First-principles data

PBEsol on HSE06 geometries gives Ti<sub>i</sub> in 4H-silicon carbide (P6<sub>3</sub>mc) (4H polytype, charge +2, spin 1, about C3v symmetry) a total carbon spin population of 0.59 electrons, a total silicon spin population of 0.44 electrons and a total titanium spin population of 0.97 electrons.